{"formula": "barium yttrium tantalate (Ba2YTaO6)", "sg": "Fm-3m, No. 225", "case": "mobile holes (h⁺)", "xc": "r2SCAN + spin-orbit coupling", "Seebeck coefficient at 600 K (doping 1e+18 per cm³) [μV/K]": 822, "Seebeck coefficient at 600 K (doping 1e+19 per cm³) [μV/K]": 623, "Seebeck coefficient at 600 K (doping 1e+20 per cm³) [μV/K]": 425, "Seebeck coefficient at 600 K (doping 1e+21 per cm³) [μV/K]": 228}
{"formula": "La2TeS2", "sg": "P-3m1", "case": "electrons", "xc": "HSE06 + spin-orbit coupling", "Seebeck coefficient at 600 K (doping 1e+18 per cm³) [μV/K]": -571, "Seebeck coefficient at 600 K (doping 1e+19 per cm³) [μV/K]": -374, "Seebeck coefficient at 600 K (doping 1e+20 per cm³) [μV/K]": -188, "Seebeck coefficient at 600 K (doping 1e+21 per cm³) [μV/K]": -74}
{"formula": "Ba2TaO3N", "sg": "Cmcm, No. 63", "case": "mobile holes (h⁺)", "xc": "r2SCAN + spin-orbit coupling", "Seebeck coefficient at 600 K (doping 1e+18 per cm³) [μV/K]": 590, "Seebeck coefficient at 600 K (doping 1e+19 per cm³) [μV/K]": 392, "Seebeck coefficient at 600 K (doping 1e+20 per cm³) [μV/K]": 195, "Seebeck coefficient at 600 K (doping 1e+21 per cm³) [μV/K]": 41}
{"formula": "scheelite-type lanthanum arsenate", "case": "mobile holes (h⁺)", "xc": "HSE06 + spin-orbit coupling", "remark": "The holes are so heavy that they may hop rather than move in bands, which the calculation assumes", "Seebeck coefficient at 600 K (doping 1e+18 per cm³) [μV/K]": 874, "Seebeck coefficient at 600 K (doping 1e+19 per cm³) [μV/K]": 676, "Seebeck coefficient at 600 K (doping 1e+20 per cm³) [μV/K]": 477, "Seebeck coefficient at 600 K (doping 1e+21 per cm³) [μV/K]": 281}